Computed values

Task: estimate the transition-state theory on rev-vdW-DF2//r2SCAN+rVV10 result for the etch step (*Ge)2(*GeH)Ge(OCH3) + HCl(g) → (*Ge)2GeCl(OCH3) + *GeH2 (HCl breaking the Ge-Ge dimer bond) on Ge(100)-(2×1), with one H on each dimer atom (1.28 nm² cell) (remark: r2SCAN+rVV10 missed its lab check on barriers).
Answer: base-10 logarithm of the reaction rate in s⁻¹ per unoccupied site, starting from the gaseous reactant at 1 Torr and 25 °C -11.2, base-10 logarithm of the reaction rate in s⁻¹ per unoccupied site, starting from the gaseous reactant at 1 Torr and 250 °C -5.0 and base-10 logarithm of the reaction rate in s⁻¹ per unoccupied site, starting from the gaseous reactant at 1 Torr and 600 °C -1.6

Q: What does transition-state theory on HSE06-D3(BJ)//r2SCAN+rVV10 give for the etch step (*O)2SiF2 + Cl(g) → (*O)SiClF2 + *O• (Cl• breaking the Si-O back bond, from the Si side) on a-SiO2 with 4.1 F/nm² (four-coordinate silicon site, initial bond distances 1.56 and 1.58 Å to fluorine, 1.60 and 1.61 Å to oxygen, 1.45 nm² cell) (remark: this method missed its lab check on barriers; a lower path may exist; one patch of a glass that a learned potential made; one site of one small amorphous model; semilocal DFT tends to lower or remove radicals' barriers; the surface is metastable, as it has a lower form; without the halogen atom's spin-orbit coupling)?
A: The log10 of the rate per vacant site in s⁻¹ for barrier crossing from the gas phase, 1 Torr and 25 °C is -22.9, the log10 of the rate per vacant site in s⁻¹ for barrier crossing from the gas phase, 1 Torr and 250 °C is -11.2 and the log10 of the rate per vacant site in s⁻¹ for barrier crossing from the gas phase, 1 Torr and 600 °C is -4.9.

Task: estimate the transition-state theory on RPBE//r2SCAN+rVV10 result for the etch step (*C)3Si• + HCl(g) → (*C)3SiCl + H(g) (the dangling bond taking Cl from HCl) on (0001) face of 4H-SiC with one hydrogen atom bonded to every surface silicon atom (computational cell spanning 0.98 nm² in the surface plane) (remark: r2SCAN+rVV10 missed its lab check on barriers; on the hexagonally stacked one of this polytype's two terraces; semilocal DFT tends to lower or remove radicals' barriers).
Answer: base-10 logarithm of the reaction rate in s⁻¹ per unoccupied site, starting from the gaseous reactant at 1 Torr and 25 °C -6.5, base-10 logarithm of the reaction rate in s⁻¹ per unoccupied site, starting from the gaseous reactant at 1 Torr and 250 °C -2.3 and base-10 logarithm of the reaction rate in s⁻¹ per unoccupied site, starting from the gaseous reactant at 1 Torr and 600 °C 0.1

Q: What does transition-state theory on r2SCAN+rVV10 give for the reaction N-AlMe(OiPr)* + NH2 → N-Al(NH2)(OiPr)* + Me (ligand's substitution by a radical; following N-H* + AlMe2(OiPr) → N-AlMe(OiPr)* + CH4; the grafted Al is bonded to one N and one NH2 of the surface) on AlN(10-10), with one NH2 on each top Al and one H on each top N (0.93 nm² cell) (remark: not checked against measurements)?
A: The log₁₀ of the rate of crossing the barrier from the gas, per free site, in s⁻¹, at p = 1 Torr and T = 100 °C is -9.5, the log₁₀ of the rate of crossing the barrier from the gas, per free site, in s⁻¹, at p = 1 Torr and T = 200 °C is -7.0, the log₁₀ of the rate of crossing the barrier from the gas, per free site, in s⁻¹, at p = 1 Torr and T = 300 °C is -5.3, the log₁₀ of the rate of crossing the barrier from the gas, per free site, in s⁻¹, at p = 1 Torr and T = 400 °C is -4.1, the log₁₀ of the first-order rate constant for reaction from the adsorbed state, in s⁻¹, at 100 °C is -4.2 and the log₁₀ of the first-order rate constant for reaction from the adsorbed state, in s⁻¹, at 200 °C is -0.7.

Q: What does transition-state theory on r2SCAN+rVV10 give for the reaction O-H* + Si2Cl6 → O-Si(SiCl3)Cl2* + HCl (first ligand exchange; SiCl3 = trichlorosilyl) on TiN(111), with a full layer of O in the places of the next N, and H on one O in three (0.93 nm² cell) (remark: this method missed its lab check on barriers)?
A: The log₁₀ of the rate of crossing the barrier from the gas, per free site, in s⁻¹, at p = 1 Torr and T = 100 °C is -5.3, the log₁₀ of the rate of crossing the barrier from the gas, per free site, in s⁻¹, at p = 1 Torr and T = 200 °C is -4.3, the log₁₀ of the rate of crossing the barrier from the gas, per free site, in s⁻¹, at p = 1 Torr and T = 300 °C is -3.7, the log₁₀ of the rate of crossing the barrier from the gas, per free site, in s⁻¹, at p = 1 Torr and T = 400 °C is -3.2, the log₁₀ of the first-order rate constant for reaction from the adsorbed state, in s⁻¹, at 100 °C is -1.7 and the log₁₀ of the first-order rate constant for reaction from the adsorbed state, in s⁻¹, at 200 °C is 1.1.

Task: estimate the transition-state theory on rev-vdW-DF2//r2SCAN+rVV10 result for the etch step (*N)SiF3 + H2O(g) → *NH + SiF3(OH)(g) (H2O breaking the last Si-N back bond; once the site has reacted with 2 HF) on amorphous Si3N4 functionalized with NH2 (4.3/nm²) and NH (4.3/nm²) (initial d(Si-F) = 1.58, 1.58, 1.58 Å and d(Si-N) = 1.67 Å at the reacting Si, 1.67 Å bond broken, cell area 1.16 nm²) (remark: r2SCAN+rVV10 missed its lab check on barriers; a lower path may exist; its edge-sharing tetrahedra may be unusually reactive; one patch of a glass that a learned potential made; one site of one small amorphous model; the surface is metastable, as it has a lower form).
Answer: base-10 logarithm of the reaction rate in s⁻¹ per unoccupied site, starting from the gaseous reactant at 1 Torr and 25 °C -12.0, base-10 logarithm of the reaction rate in s⁻¹ per unoccupied site, starting from the gaseous reactant at 1 Torr and 250 °C -6.1, base-10 logarithm of the reaction rate in s⁻¹ per unoccupied site, starting from the gaseous reactant at 1 Torr and 600 °C -2.9, base-10 logarithm of the first-order rate constant in s⁻¹ for reaction of the adsorbed reactant at 25 °C -8.0, base-10 logarithm of the first-order rate constant in s⁻¹ for reaction of the adsorbed reactant at 250 °C 0.3 and base-10 logarithm of the first-order rate constant in s⁻¹ for reaction of the adsorbed reactant at 600 °C 4.8

Q: What does transition-state theory on r2SCAN+rVV10 give for the etch step (*Si)(*SiH)2SiI + I(g) → (*SiH)2SiI2 + *Si• (I• breaking the Si-Si back bond) on mono-H-terminated Si(110), one H per top-layer Si (simulation cell with a 1.25 nm² cross-section parallel to the surface) (remark: this method missed its lab check on barriers; semilocal DFT tends to lower or remove radicals' barriers; without the halogen atom's spin-orbit coupling)?
A: The log10 of the rate per vacant site in s⁻¹ for barrier crossing from the gas phase, 1 Torr and 250 °C is 2.1 and the log10 of the rate per vacant site in s⁻¹ for barrier crossing from the gas phase, 1 Torr and 600 °C is 3.1.

Task: estimate the transition-state theory on rev-vdW-DF2//r2SCAN+rVV10 result for the etch step H(g) → H (on the site's neighbour Si), with none of the surface's bonds parted (the first reaction of H• near the Si-Si back bond of (*Si)2SiCl2; once the site has reacted with 1 Cl2) on Si0.5Ge0.5(100)(2×1) with two Cl per dimer (one on each atom) (near the site: one Si that starts bonded to Si at 2.33, Si at 2.35, Si at 2.35 and Ge at 2.41 Å, 1.22 nm² cell) (remark: r2SCAN+rVV10 missed its lab check on barriers; another bond may react more easily; includes the strain of a crowded layer; one random arrangement of the alloy; semilocal DFT tends to lower or remove radicals' barriers; the saddle may be that of another motion).
Answer: base-10 logarithm of the reaction rate in s⁻¹ per unoccupied site, starting from the gaseous reactant at 1 Torr and 25 °C 4.3, base-10 logarithm of the reaction rate in s⁻¹ per unoccupied site, starting from the gaseous reactant at 1 Torr and 250 °C 4.7 and base-10 logarithm of the reaction rate in s⁻¹ per unoccupied site, starting from the gaseous reactant at 1 Torr and 600 °C 4.9

Q: What does transition-state theory on ωB97M-V//r2SCAN+rVV10 give for the reaction O-H* + InMe3 → O-InMe2* + CH4 (first ligand exchange) on hydroxylated monoclinic HfO2(-111), with 2.3 terminal OH and 2.3 bridging OH per nm² (1.31 nm² cell) (remark: r2SCAN+rVV10 missed its lab check on barriers)?
A: The log₁₀ of the rate of crossing the barrier from the gas, per free site, in s⁻¹, at p = 1 Torr and T = 300 °C is 3.8, the log₁₀ of the rate of crossing the barrier from the gas, per free site, in s⁻¹, at p = 1 Torr and T = 400 °C is 3.1, the log₁₀ of the first-order rate constant for reaction from the adsorbed state, in s⁻¹, at 100 °C is 3.0, the log₁₀ of the first-order rate constant for reaction from the adsorbed state, in s⁻¹, at 200 °C is 5.1, the log₁₀ of the first-order rate constant for reaction from the adsorbed state, in s⁻¹, at 300 °C is 6.6 and the log₁₀ of the first-order rate constant for reaction from the adsorbed state, in s⁻¹, at 400 °C is 7.6.